Computed values

Q: What does DFT-HSE06 give for a complex of a Ga-on-Al substitution and a Ga-on-Al substitution (Ga_Al–Ga_Al) in corundum (Al2O3) (charge -1, spin 1/2, about C1 symmetry, nucleus: O with 3 Al at 1.81 to 1.92 Å and 1 Ga at 1.98 Å, 1.98 Å from the atom with the most spin) (remark: this charge is never the stable one)?
A: The net p spin on the atom (in its PAW sphere) is 0.069 electrons.

Q: What does rev-vdW-DF2 give for the band of the bend of OH bonded to two Sr (mixed with the Ti-O stretch of OH bonded to two Sr and Ti; skeletal bend at OH bonded to two Sr and Ti; 5 modes per cell) on hydroxylated tetragonal SrTiO3(001), SrO-ended, with 3.3 OH that bridge two Sr and 3.3 lattice OH per nm² (lateral cell size 1.2 nm²) (remark: not checked against measurements; the real surface's full reconstruction is left out)?
A: The infrared intensity (per cell, field normal to the surface) is 0.0 km/mol.

Q: What does PBE0-D3(BJ) on r²SCAN+rVV10 geometries give for one Ar atom in amorphous Y2Si2O7 (at one cell's bottleneck, in a ring of 4 Y, 2 Si and 6 O atoms, centred 1.83 Å from the nearest atom of the undisturbed glass, closest contact Ar to O 2.56 Å) (remark: not checked against measurements; a learned potential made the glass; bonds of the glass change; one of the path's saddles is unconfirmed, so the barrier may be too low)?
A: The barrier to permeation (highest point of the easiest path through the glass, relative to the free gas) is 3.84 eV and the barrier to diffusion (highest point of the easiest path through the glass, relative to the lowest site) is 3.22 eV.

Task: estimate the HSE06//r²SCAN+rVV10 result for one Ag atom adsorbed on Si(111) with each topmost Si atom capped by a single Cl (remark: the same calculation in r2SCAN+rVV10 missed its lab check on barriers; the program warned about an electronic state).
Answer: hopping diffusion barrier in the easiest direction 0.145 eV